Task: estimate the DFT (r2SCAN) result for the (100) surface of La3Pd in Pnma (10.8 Å film).
Answer: WF 2.92 eV